Computed values

At the DFT-r2SCAN level, NiRhSb6 (C2/m) shows a formation energy of -0.27 eV/atom. According to DFT-PBEsol, the CoNb4Si(201) surface (P4/mcc) (non-spin-polarized) has a work function of 4.06 eV. At the DFT-r2SCAN level, the (211) surface of HfMoTc (Imma) shows a surface energy of 2.81 J/m2. According to DFT-r2SCAN, Cu2MoO4 (Fddd) (remark: no self-trapped carrier was found) has a hole self-trapping energy of 0.00 eV. At the DD-r2SCANH with spin-orbit coupling level, ordered CdSe0.8S0.2 (P3m1) shows a computed band gap of 1.85 eV. According to DFT-r2SCAN, the CuRhS4Sn(011) surface (Imma) has a work function of 5.23 eV. According to DFT-r2SCAN, BCu2GaSe4 (I-4) has a volume of 19.3 Å³/atom. According to DFT-r2SCAN, the (100) surface of Ba8AgTa7O16N8 (P4mm) has a work function of 5.51 eV.